Computed values

At the r2SCAN with semicore states level, an O atom (bonded to 2 Ga and 1 Zn at 1.82 to 2.00 Å) in amorphous InGaZnO4 (defect-free, quenched sample 2) (remark: such values missed their lab check; a learned potential made the glass) shows a C_Q (e²qQ/h) of ¹⁷O of 4.26 MHz.